With DFT (PBEsol), we obtain for rhombohedral Sn3GeSi6 [R3m, #160] (+1.12% [0001]/[11-20] shear strain) (remark: without LO-TO splitting) a maximum zone-center phonon frequency (no LO-TO splitting) of 453 cm-1.
With DFT (r2SCAN), we obtain for rhombohedral Nb2V3Al [R-3m, #166] (remark: without LO-TO splitting) a maximum zone-center phonon frequency (no LO-TO splitting) of 454 cm-1.
With DFT (PBEsol), we obtain for HfGaGe [Imma] (remark: without LO-TO splitting) a maximum zone-center phonon frequency (no LO-TO splitting) of 316 cm-1.
With PET-OMAD-S (machine-learned potential), we obtain for VTaSi [P4/nmm] (remark: without LO-TO splitting) a maximum zone-center phonon frequency (no LO-TO splitting) of 410 cm-1.
With DFT (r2SCAN), we obtain for tetragonal BeCN2 [I-4m2, #119] (P = 2.5 GPa) (remark: without LO-TO splitting) a maximum zone-center phonon frequency (no LO-TO splitting) of 2201 cm-1.
Calculations on MgY2Te4 [R-3m] with r2SCAN+D3(BJ) (remark: without LO-TO splitting) yield a maximum zone-center phonon frequency (no LO-TO splitting) of 241 cm-1.
With DFT (r2SCAN), we obtain for orthorhombic TaPt2Cu [Pmmm, #47] (remark: without LO-TO splitting) a maximum zone-center phonon frequency (no LO-TO splitting) of 189 cm-1.
With DFT (PBEsol), we obtain for cubic La2Rh [Fm-3m, #225] (remark: without LO-TO splitting) a maximum zone-center phonon frequency (no LO-TO splitting) of 105 cm-1.
With DFT (PBEsol), we obtain for orthorhombic Sc6GaN7 [Immm, #71] (remark: without LO-TO splitting) a maximum zone-center phonon frequency (no LO-TO splitting) of 661 cm-1.
Calculations on ZnNiCu [Imma] with DFT (PBEsol) (remark: without LO-TO splitting) yield a maximum zone-center phonon frequency (no LO-TO splitting) of 411 cm-1.
Calculations on monoclinic AgSbS [C2/m, #12] with DFT (r2SCAN) (remark: without LO-TO splitting) yield a maximum zone-center phonon frequency (no LO-TO splitting) of 294 cm-1.
Calculations on tetragonal TaNbCo2Si2 [P-4m2, #115] with DFT (r2SCAN) (remark: without LO-TO splitting) yield a maximum zone-center phonon frequency (no LO-TO splitting) of 382 cm-1.